Computed values

At the GGA-PBEsol level, Bi4Sb4Te3Se3 [Cm] shows a calculated electronic band gap of 0.00 eV.